| formula | space group | case | theory | remark | γ_surf [J/m2] |
|---|---|---|---|---|---|
| KMgBi | P4/nmm | (100) surface, 4.9 Å film | GGA-PBEsol | - | 0.39 |
| NbP | I41md | (110) surface, 8.2 Å film | GGA-PBEsol | doubtful: it includes the strain energy of another functional's geometry | 2.50 |
| Ni2Cu5 | C2/m | (001) surface, 14.9 Å film | MACE-MPA-0 (machine-learned potential) | - | 1.77 |
| monoclinic AlGaO3 | C2/m | (100) surface, 10.4 Å film | GGA-PBE | - | 0.59 |
| r-TiAl2(001) slab | - | 12.1 Å slab | PET-OMat-S (machine-learned potential) | - | 1.54 |
| CoAg(11-20) slab | P-6m2 | 8.0 Å slab | WC | doubtful: it includes the strain energy of another functional's geometry | 1.33 |
| Cs2SnI6 double perovskite(111) slab | - | 20.0 Å slab | GGA-PBEsol | - | 0.06 |
| Cd2V2O7 | C2/m | (110) surface, 11.1 Å film | PET-MAD-S 1.6 (machine-learned potential) | - | 0.54 |